| formula | symmetry | case | method | remark | calculated energy band gap [eV] |
|---|---|---|---|---|---|
| monoclinic C2H6N4Se2 | P21/c, #14 | (001) in-plane biaxial strain of +1.5%, no out-of-plane cell relaxation | DD-RSH-CAM | - | 3.1 |
| C6H10O6 | C2 | at 6 GPa | rVV10 | - | 3.7 |
| rhombohedral Co1 In1 S2 | R-3m, #166 | - | sX-LDA | - | 0.0 |
| rhombohedral In2 O6 Pt1 Sn1 | R3, #146 | - | HSE12 | - | 0.0 |
| W3Mo4 | Fmm2 | -0.8% uniaxial strain along [001] | PBEsol+DMFT | - | 0.0 |
| monoclinic C4H10N12O8 | C2/c, #15 | at 6 gigapascals | SCAN+rVV10 | - | 3.1 |
| Pb6MoW3O18 | R3 | - | LDA | - | 2.5 |
| C5H8NO3PS | P21/c | - | rVV10 | - | 2.3 |
| orthorhombic Ca2 Mo1 N4 Sr1 | Pmn21, #31 | at 4 gigapascals | HSE06 | - | 3.7 |
| tetragonal Cu2 W1 Zn1 | P4/mmm, #123 | - | HSE12 | - | 0.0 |
| monoclinic In2 S1 Se1 Te1 | Pm, #6 | - | r²SCAN+rVV10 | - | 0.6 |
| C13H16Ru | P-1 | at 4 GPa | DD-RSH-CAM | - | 5.3 |
| orthorhombic Co5 Ga6 Os1 | Immm, #71 | - | LDA | - | 0.0 |
| rhombohedral Fe1 Mn3 Ni3 | R3m, #160 | +1.6% strain along [0001], no Poisson relaxation | LDA | - | 0.0 |
| SrCuGa | P63/mmc | - | rev-vdW-DF2 | - | 0.0 |
| trigonal In4 N1 P2 Sb1 | P3m1, #156 | ordering with P3m1 symmetry, 20% of pairs unlike | HSE06 | - | 0.0 |
| orthorhombic Ca4 Cu5 Sn2 Zn1 | Amm2, #38 | - | HSE06 | - | 0.0 |
| tetragonal Al1 Ga1 O1 Sc6 | P4/nmm, #129 | - | OFR2 | - | 0.0 |
| ZrIrNiSn | R3m | - | LDA | - | 0.0 |
| V2Co3Pd | C2 | - | SOGGA11 | - | 0.0 |
| rhombohedral Ge4 Ni2 Pt1 | R-3m, #166 | - | HISS | - | 0.0 |
| monoclinic As1 Te2 | C2/m, #12 | [100] axis strained uniaxially by -1% | r²SCAN+D3(BJ) | doubtful: so small a gap may close between the k-points | 0.1 |
| hexagonal Co6 Ge4 Si1 Sn1 | P6/mmm, #191 | - | r2SCAN | - | 0.0 |
| monoclinic Cd8 S6 Se1 Te1 | Pm, #6 | - | B3LYP | - | 2.1 |